First-principles data

[r2SCAN molecular dynamics] α-cristobalite SiO2(101) with 4.9 × 10¹⁴ F atoms/cm², recoil ejection of O from the surface, O atom 1.42 Å below the topmost atom, with 2 O-Si bonds to the surface, 11.92 eV recoil along the outward surface normal, 1.63 nm² cell, 0 K, single trajectory: net upward shift of the oxygen atom 92.49 fs into the trajectory = 3.51 Å, net upward shift of the oxygen atom 128.42 fs into the trajectory = 4.03 Å